DFT results

Task: estimate the PBEsol on HSE06 geometries result for a Si dangling bond (backed by three Si) with added Cl (charge 0; 0.4 Å into the Si from the interface; nearest its centre are Cl at 1.0 Å, Si at 1.0 Å and Si at 2.8 Å) in a stack of N-incorporated SiO$_2$ on Si(001) (remark: atoms' shifts narrowly missed their lab check; one small model of the interface).
Answer: defect-induced Si 2p core-level binding-energy shift without final-state effects, for an individual atom 1.0 Å from the defect centre 0.71 eV, defect-induced Si 2p core-level binding-energy shift without final-state effects, for an individual atom 2.8 Å from the defect centre -0.07 eV, defect-induced Si 2p core-level binding-energy shift without final-state effects, for an individual atom 2.9 Å from the defect centre -0.03 eV, defect-induced Si 2p core-level binding-energy shift without final-state effects, for an individual atom 3.0 Å from the defect centre 0.09 eV, defect-induced O 1s core-level binding-energy shift without final-state effects, for an individual atom 3.4 Å from the defect centre -0.01 eV and defect-induced O 1s BE shift without final-state effects (one atom 3.5 Å from the defect center, lower signed value of the 2 site types there) -0.12 eV